DFT results

An F atom (in F4S; bonded to S; F-S 1.63 Å) of reacted SF6 (split into F4S (on La) and 2 × F (on La)) on clean h-La₂O₃(0001) surface (adsorbed at an areal density of 0.83/nm²) was studied in r2SCAN ΔSCF on r2SCAN+rVV10 geometries (remark: not checked against measurements; other products may be lower), where its initial-state part of the F 1s shift (relative to F bonded to S in gaseous SF6) equals -1.25 eV. An F atom (bonded to Mo; one of 5 alike) of intact adsorbed MoF6 on (0001)-oriented β-Si₃N₄ with surface concentrations of 6.0 × 10¹⁴ OH/cm² and 6.0 × 10¹⁴ NH/cm² (adsorbed at an areal density of 0.67/nm²) was studied in r2SCAN ΔSCF on r2SCAN+rVV10 geometries (remark: not checked against measurements; the surface is metastable, as it has a lower form; a bond of the surface opens), where its initial-state part of the F 1s shift (relative to F bonded to Mo in gaseous MoF6) equals -1.70 eV.